| Crystal | Symmetry | Case | experiment | Theory | Result |
|---|---|---|---|---|---|
| trirutile Ta<sub>2</sub>VO<sub>6</sub> | - | - | a = 4.758, c = 9.159 Å (trirutile) | DFT (PBE) | unit-cell parameter a 4.815 Å; lattice parameter c 9.111 Å; density ρ 7.999 g/cm^3; avg. NN distance r<sub>NN</sub> 2.011 Å |
| orthorhombic Hf<sub>3</sub>MoN<sub>4</sub> | Imm2 | in the unit cell of Hf<sub>3</sub>ZrN<sub>4</sub> | - | TPSS | DOS within ~0.2 eV of E<sub>F</sub> 0.438 states/eV per atom |
| LiInS2 | P3m1 | - | LiInS2 (Pna21): density 3.44 g/cm³ (single crystal, annealed, rose-coloured) | DFT (PBE) | density ρ 3.191 g/cm^3; avg. NN distance r<sub>NN</sub> 2.435 Å; unit-cell parameter a 4.122 Å; average distance from the In site to its first coordination shell 2.523 Å |
| rhombohedral TiZrO<sub>4</sub> | R-3m | under an applied pressure of 10 GPa | - | DFT (PBEsol) | effective mass of electrons 1.41 m_0 |